Simulation summary

According to LAK on r2SCAN geometries, an O atom (bonded to 4 Zn; 3.15 Å from the defect) at an O vacancy holding one H (charge +1; as H on metal; the missing O was bonded to 1 In, 1 Ga and 1 Zn; nearest metals Ga at 2.0 Å, Zn at 2.0 Å, In at 2.5 Å, Zn at 3.2 Å and In at 3.4 Å) in a-InGaZnO4 (remark: such values missed their lab check; a learned potential made the glass; the sign means little, as η is near 1) has a ¹⁷O C_Q of -1.79 MHz.